| Crystal | Space group | Method | Remark | Mixing enthalpy with respect to R-3m GeBi2Te4 and R-3m GeSb2Te4 [meV/atom] |
|---|---|---|---|---|
| Ge2Bi3SbTe8 | Pm | DFT-HSE06 | doubtful: it includes the strain energy of another functional's geometry | 0.203 |
| GeBiSbTe4 | P21/m, #11 | r2SCANh | doubtful: it includes the strain energy of another functional's geometry | -0.847 |